At the r²SCAN level, FePd$_4$CuGa$_2$ [P4/mmm, no. 123] (remark: elastically unstable) shows a single-crystal elastic constant C11 of 268 GPa, a single-crystal elastic constant C12 of 103 GPa, a single-crystal elastic constant C13 of 138 GPa, a single-crystal elastic constant C33 of 262 GPa, a single-crystal elastic constant C44 of 68.3 GPa and a single-crystal elastic constant C66 of -2.0 GPa.